Compound, Space group, Case, Theory, Result
Sn3SSe2, "C2/c, No. 15", at the lattice parameters of Pb3SSe2, PBEsol, min. optical phonon freq. at Γ (imag. as negative) -73.29 cm^-1
Heusler MnCo2Si, "Fm-3m, No. 225", -0.5% (001) biaxial strain, r2SCAN, min. optical phonon freq. at Γ (imag. as negative) 271.6 cm^-1
PdRuF6, "R-3, No. 148", -0.5% (0001) biaxial strain, r2SCAN, min. optical phonon freq. at Γ (imag. as negative) -849.6 cm^-1
LaSc2NS2, "P-3m1, No. 164", -, PBEsol, min. optical phonon freq. at Γ (imag. as negative) 108.6 cm^-1
LuCuSi, "P6_3mc, No. 186", -, r2SCAN, min. optical phonon freq. at Γ (imag. as negative) 98.48 cm^-1
ScSb2Se2S2Br, "C2/m, No. 12", uniaxial [010] strain of -1%, SevenNet-0+D3(BJ) (machine-learned potential), min. optical phonon freq. at Γ (imag. as negative) 39.43 cm^-1
FrKTiCl6, F-43m, -, HSE06, min. optical phonon freq. at Γ (imag. as negative) 17.29 cm^-1
Hf2ZrSSe5, "Cm, No. 8", "+2% (001) biaxial strain, out-of-plane dimension fixed", rVV10, min. optical phonon freq. at Γ (imag. as negative) 49.19 cm^-1
ZrVSb, "I4/mmm, No. 139", -, HSE06, min. optical phonon freq. at Γ (imag. as negative) 94.25 cm^-1
CuNiH3, "Pm-3m, No. 221", -, PET-OMat-S (machine-learned potential), min. optical phonon freq. at Γ (imag. as negative) 102.9 cm^-1
InGa3AlN5, "R3m, No. 160", -1.6% (0001) biaxial strain, r2SCAN, min. optical phonon freq. at Γ (imag. as negative) 67.34 cm^-1
CsLiCu2Br4, "I222, No. 23", uniaxial [100] strain of -0.5%, r2SCAN, min. optical phonon freq. at Γ (imag. as negative) 13.34 cm^-1; direction-averaged optical dielectric constant 3.018; orientationally averaged refractive index in the long-wavelength limit 1.737
Hg3Ga3S3Te2Se, P31m, -, r2SCAN+D3(BJ), min. optical phonon freq. at Γ (imag. as negative) -63.93 cm^-1
Sc2PSb, "P4/mmm, No. 123", -, PBEsol, min. optical phonon freq. at Γ (imag. as negative) 90.56 cm^-1
LaNiAs, I41md, on the lattice of LaPtAs, r2SCAN, min. optical phonon freq. at Γ (imag. as negative) 62.29 cm^-1
NbPtAl2, P4/mmm, +1.5% uniaxial strain along [001], HSE06, min. optical phonon freq. at Γ (imag. as negative) 90.98 cm^-1